compound  symmetry  theory  result
As2BiO8Rb3  P-3m1  r2SCAN  VB1–VB2 splitting 0.40 eV
La2AgSn  P21/m  r2SCAN  zz component of the Ag electric-field-gradient tensor in its principal axis system 15.1 ×10²¹ V/m²; Ag quadrupolar asymmetry parameter ηQ 0.32; zz component of the Sn electric-field-gradient tensor in its principal axis system 3.12 ×10²¹ V/m²; Sn quadrupolar asymmetry parameter ηQ 0.15
Al4MgPd3Y2  P-4m2  r2SCAN  zz component of the Y electric-field-gradient tensor in its principal axis system 5.53 ×10²¹ V/m²; Y quadrupolar asymmetry parameter ηQ 0.30; zz component of the Mg electric-field-gradient tensor in its principal axis system -0.45 ×10²¹ V/m²; Mg quadrupolar asymmetry parameter ηQ 0.00; absolute value of eQV_zz/h at the magnesium nucleus 2.15 MHz; max. NQR freq. (Mg) 0.644 MHz
LaPtZn3  Cmcm  r2SCAN  D(EF) 0.33 per eV per atom
MgInGaTe4  I-4  r2SCAN+rVV10  elastic stiffness C11 43.3 GPa; elastic stiffness C12 23.1 GPa; elastic stiffness C13 23.8 GPa; elastic stiffness C33 43.4 GPa; elastic stiffness C44 22.9 GPa; elastic stiffness C66 23.2 GPa
HgMgSe2  Pna21  r2SCAN+rVV10  b-axis hole effective mass 1.1 m₀; a-axis hole mass mh,a 1.4 m₀; hole effective mass along the c axis 1.7 m₀
AgNiCoF6  C2/c  HSE06  theoretical Eg 1.8 eV
Li4ZrTiO6  C2  r2SCAN  zz component of the Zr electric-field-gradient tensor in its principal axis system 4.52 ×10²¹ V/m²; Zr quadrupolar asymmetry parameter ηQ 0.19; absolute value of eQV_zz/h at the zirconium nucleus 19.2 MHz; max. NQR freq. (Zr) 5.73 MHz; zz component of the Ti electric-field-gradient tensor in its principal axis system -0.48 ×10²¹ V/m²; Ti quadrupolar asymmetry parameter ηQ 0.32